DFT results

MgAl<sub>2</sub>O<sub>4</sub>(100) deposited on BaSnO<sub>3</sub>(100) by r2SCAN+rVV10 with HSE06 band edges → valence-band edge of MgAl<sub>2</sub>O<sub>4</sub> above that of BaSnO<sub>3</sub> 0.127 eV, conduction-band edge of MgAl<sub>2</sub>O<sub>4</sub> above that of BaSnO<sub>3</sub> 4.81 eV
LiF(100) deposited on hexagonal CuAlO<sub>2</sub>(10-10) by r2SCAN+rVV10 with HSE06 band edges → valence-band edge of LiF above that of CuAlO<sub>2</sub> -4.90 eV, conduction-band edge of LiF above that of CuAlO<sub>2</sub> 3.45 eV
KH(100) deposited on SrSe(100) by r2SCAN+rVV10 with HSE06 band edges → valence-band edge of KH above that of SrSe -1.02 eV, conduction-band edge of KH above that of SrSe 0.548 eV
InGaAs<sub>2</sub>(001) [zincblende (100)] deposited on PbZrO<sub>3</sub>(001) by r2SCAN+rVV10 with HSE06 band edges → valence-band edge of InGaAs<sub>2</sub> above that of PbZrO<sub>3</sub> 1.87 eV, conduction-band edge of InGaAs<sub>2</sub> above that of PbZrO<sub>3</sub> -1.11 eV
MgCl<sub>2</sub>(0001) deposited on SiC<sub>2</sub>N<sub>4</sub>(111) by r2SCAN+rVV10 with HSE06 band edges → valence-band edge of MgCl<sub>2</sub> above that of SiC<sub>2</sub>N<sub>4</sub> -1.42 eV, conduction-band edge of MgCl<sub>2</sub> above that of SiC<sub>2</sub>N<sub>4</sub> 0.0145 eV
InSbS<sub>3</sub>(001) deposited on RbTmS<sub>2</sub>(10-14) by r2SCAN+rVV10 with HSE06 band edges (remark: 4f levels left out) → valence-band edge of InSbS<sub>3</sub> above that of RbTmS<sub>2</sub> -0.369 eV, conduction-band edge of InSbS<sub>3</sub> above that of RbTmS<sub>2</sub> -1.40 eV
CaZrO<sub>3</sub>(100) deposited on cubic PbTiO<sub>3</sub>(110), lattice match 2 by r2SCAN+rVV10 with HSE06 band edges → valence-band edge of CaZrO<sub>3</sub> above that of PbTiO<sub>3</sub> -1.18 eV, conduction-band edge of CaZrO<sub>3</sub> above that of PbTiO<sub>3</sub> 1.75 eV
YOF(0001) deposited on BAs(110) by r2SCAN+rVV10 with HSE06 band edges → valence-band edge of YOF above that of BAs -3.61 eV, conduction-band edge of YOF above that of BAs 1.30 eV
Fm-3m LiBr(100) on Ima2 Ca2Ga2O5(110) by r2SCAN+rVV10 with HSE06 band edges → valence-band edge of LiBr above that of Ca<sub>2</sub>Ga<sub>2</sub>O<sub>5</sub> -1.69 eV, conduction-band edge of LiBr above that of Ca<sub>2</sub>Ga<sub>2</sub>O<sub>5</sub> 0.437 eV
P63/mmc InSe(0001) on P-421m BaTe3(100) by r2SCAN+rVV10 with HSE06 band edges → valence-band edge of InSe above that of BaTe<sub>3</sub> 0.0391 eV, conduction-band edge of InSe above that of BaTe<sub>3</sub> -0.222 eV
AlF<sub>3</sub>(01-12) deposited on SrGeO<sub>3</sub>(10-1) by r2SCAN+rVV10 with HSE06 band edges → valence-band edge of AlF<sub>3</sub> above that of SrGeO<sub>3</sub> -3.03 eV, conduction-band edge of AlF<sub>3</sub> above that of SrGeO<sub>3</sub> 2.45 eV
PbF<sub>2</sub>(111) deposited on Bi<sub>2</sub>S<sub>3</sub>(100) by r2SCAN+rVV10 with HSE06 band edges → valence-band edge of PbF<sub>2</sub> above that of Bi<sub>2</sub>S<sub>3</sub> -1.52 eV, conduction-band edge of PbF<sub>2</sub> above that of Bi<sub>2</sub>S<sub>3</sub> 2.28 eV